r²SCAN+U predicts that Ni3TeO6 (P21/c) has a stiffness coefficient c46 of 0.0 GPa.